{"compound": "Y4SiSeS2", "space_group": "P2/m", "system": "neutral S vacancy (site 2 of 2), 32-atom cell, from the pure elements", "method": "DFT (PBEsol)", "defect formation energy [eV]": 4.36}
{"compound": "Ag2S3", "space_group": "Fdd2", "system": "Cu(Ag) center, 1 of 12 replaced", "method": "HSE06 hybrid DFT", "calculated maximum bandgap in the neighbourhood of the Fermi energy [eV]": 2.085, "calculated energy gap between occupied and unoccupied states [eV]": 2.085}
{"compound": "Mg6S5Se", "space_group": "C2/m", "system": "(010) surface plane, 16.6 Å slab", "method": "r2SCAN+D3(BJ)", "remark": "doubtful: it includes the strain energy of another functional's geometry", "specific surface energy [J m-2]": 1.28}
{"compound": "MgPd4Sn2", "space_group": "R-3m", "system": "(0001) surface plane, 21.7 Å slab", "method": "DFT-LDA", "DOS near E_F (about ±0.2 eV) [states/eV per atom]": 0.462}
{"compound": "La2Ru2Ir2As3P", "space_group": "C2", "method": "r2SCAN meta-GGA", "density [g/cm^3]": 9.733, "average nearest-neighbour interatomic distance [Å]": 2.538, "a [Å]": 5.749, "b [Å]": 11.56, "c-axis lattice parameter [Å]": 5.750, "conventional unit cell angle β [°]": 90.09}
{"compound": "In4N3As", "space_group": "P3m1", "system": "(11-20) surface plane, 5.5 Å slab", "method": "HISS", "conduction band minimum below the vacuum level [eV]": 4.38}
{"compound": "Pd3Al", "space_group": "I4/mcm", "method": "EAM (force field)", "remark": "doubtful; without LO-TO splitting", "highest optical phonon frequency at Γ [cm⁻¹]": 277}
{"compound": "Pd2In3", "space_group": "P-3m1", "system": "Co(Pd) center, 1 of 12 replaced", "method": "r2SCAN meta-GGA", "a [Å]": 4.539, "c-axis lattice parameter [Å]": 5.536, "mean distance between the dopant and its 11 nearest neighbours [Å]": 2.828, "per-atom volume change ΔV/V_0 [%]": -1.065}